2H-WS2 (P63/mmc) with Te on 2.08% of the S sites (7.7×10²⁰ cm⁻³), bulk layered crystal, periodic array of neutral dopants, at the undoped r2SCAN+rVV10 lattice, no spin-orbit coupling | HSE06 on r²SCAN+rVV10 geometries (remark: this method missed its lab check) | theoretical change in the band gap on doping (between the host-like band edges) -0.042 eV
4-atom Nb cluster on the Rh(111) surface, unreacted with the surface | r²SCAN+rVV10 (remark: this method missed its lab check; the slab's magnetism may be an artefact) | energy of the heaped or upright form less the flat-lying form 1.45 eV
ruthenium monosilicide [Pm-3m], Os diffusion via vacancies, starting from Os on Si's site and a vacancy of Si, whose lowest pair has Os moved to Ru's site | r²SCAN | Bader charge of Os (at the transition state) -0.89 e | magnetic moment of Os (at the transition state) 0 μB | relaxation volume (at the transition state) 0.9 Å³ | shortest Os-Si distance (at the transition state) 2.40 Å | shortest Os-Ru distance (at the transition state) 2.53 Å
V_O–F complex near the m-HfO2(001)/a-SiO2 interface, 2.0 Å into the amorphous SiO2 from interface 1 | HSE06 (remark: one site in one model; a nearby site is lower; a lower state of another sort isn't counted; not checked against measurements) | binding energy (positive if bound) relative to interstitial F 4.7 Å into the amorphous SiO2 (Fermi level at the CBM of monoclinic HfO2) 2.00 eV